Simulation summary

Compound & Space group & System & Functional & Remark & Result \\
\hline
InGa4Al3Se8 & No. 156 & neutral In-on-Al antisite defect (site 3 of 3), 64 atoms per supercell & HSE06+D3 & - & computed widest band gap in the vicinity of the Fermi level 1.956 eV; computed energy of the lowest unoccupied state relative to the highest occupied state 1.956 eV \\
Hg2Zn2S3Se & No. 8 & - & GGA-PBEsol & - & formation energy per atom -0.47 eV/atom \\
TaPd5Zn4 & No. 123 & - & GGA-PBEsol & - & DOS within ~0.4 eV of EF 0.330 states/eV per atom \\
InAl5Sb6 & P3m1 & Pb substituting for In, 1 in 4 & HSE06 & - & computed energy of the lowest unoccupied state relative to the highest occupied state 0.000 eV \\
Sc5Co2Ag & No. 69 & neutral Ag vacancy, 32 atoms per supercell & HSE12s & - & DOS within ~0.4 eV of EF 0.775 states/eV per atom \\
Ta5W2CN6 & No. 156 & substitutional Nb impurity at the Ta site (site 3 of 5), 20% Nb-doped & r²SCAN & - & DOS within ~0.4 eV of EF 0.285 states/eV per atom \\
Mg2SbAs3 & No. 36 & - & PET-MAD-S 1.6+D3(BJ) (machine-learned potential) & - & formation energy per atom -0.32 eV/atom \\
LiBa4Ru3O12 & Im-3m & neutral O vacancy (next to 1 Li and 1 Ru), 40-atom cell, from the pure elements & GGA-PBEsol & not the ground state; doubtful & formation enthalpy 2.32 eV \\
wurtzite-derived beryllium silicon nitride & - & substitutional Co impurity at the Be site, sublattice concentration 1/8 & vdW-DF2 & - & total magnetic moment per cell 3.001 μB; largest on-site spin moment 2.304 μB \\
IrRh2Co4 & No. 12 & (100) surface plane, 12.7 Å slab & r²SCAN & doubtful: it includes the strain energy of another functional's geometry & E_surf 2.27 J/m^2 \\
Zr5S2 & No. 15 & - & GGA-PBEsol & - & bulk modulus K 132 GPa \\
MoAs2 (molybdenum diarsenide) & No. 12 & (010) surface plane, 6.6 Å slab & LDA & - & DOS within ~0.2 eV of EF 0.692 states/eV per atom \\
Ag2CuSnSe4 & No. 82 & - & r²SCAN & - & DOS within ~0.2 eV of EF 0.630 states/eV per atom \\
RbKMn2Cl6 & No. 65 & - & DD-r2SCANH & - & magnetization M 1.00 μB per atom \\
Y2Pt2Ga & No. 127 & - & GGA-PBEsol & - & DOS within ~0.4 eV of EF 0.651 states/eV per atom \\
C14 Laves phase ScTc2 & - & (10-10) surface plane, 13.5 Å slab & r²SCAN & - & E_surf 2.26 J/m^2 \\
ZnVO3 & Pnma & - & HSE06 & - & magnetization M 0.20 μB per atom \\
NaAgC2 & P4/mmm & neutral Ag-on-Na antisite, 32-atom cell, from the pure elements & GGA-PBEsol & - & formation enthalpy 2.39 eV \\
CsTlTaCl6 & P3m1 & - & PET-OMat-S (machine-learned potential) & - & maximum zone-centre vibrational frequency of the computational cell 320.3 cm^-1 \\
SrCO3 & Ama2 & (110) surface, 10.7 Å film & HISS & - & IP 7.60 eV \\
LaCu4AsP2 & No. 129 & neutral Cu-on-La antisite defect, 32 atoms per supercell & HSE06 & - & DOS within ~0.4 eV of EF 0.185 states/eV per atom \\
Yb2PdPt5 & No. 139 & - & GGA-PBEsol & - & speed of sound (longitudinal, polycrystalline) 3.953 km s⁻¹; polycrystalline transverse sound velocity 2.010 km s⁻¹; elastic Debye temperature θD 263.6 K \\
Pd3Ag4 & No. 71 & (100) surface plane, 4.2 Å slab & HSEsol & doubtful & DOS within ~0.2 eV of EF 0.310 states/eV per atom \\
In3Al2PAs4 & No. 44 & - & HSE06 & - & computed electronic band gap 1.35 eV \\